DFT results

Within GGA-PBEsol, a slab model of the (101) surface of titanium diantimonide (TiSb2) (approximately 11 Å thick, with Al on the outermost Sb sites) is found to have an electronic DOS in a window of about ±0.2 eV centered on the Fermi energy of 0.581 states/eV per atom. A (100) slab of Ru-Pb compound RuPb2 (P42/mnm, no. 136) (6.7 Å thin film) was studied in GGA-PBEsol, where its electronic DOS in a window of about ±0.2 eV centered on the Fermi energy equals 0.589 states/eV per atom. Within BLYP, a (110) slab of MoNiSi (molybdenum nickel silicide) (F-43m, no. 216) (5.9 Å thin film) is found to have an electronic DOS in a window of about ±0.2 eV centered on the Fermi energy of 0.817 states/eV per atom, a spin polarization ratio near the Fermi energy of 43.19 % and a largest local spin magnetic moment μ_spin of 0.775 Bohr magnetons. a (110)-oriented fcc calcium metal surface (13.5 Å thin film) was studied in GGA-PBE, where its electronic DOS in a window of about ±0.2 eV centered on the Fermi energy equals 1.394 states/eV per atom.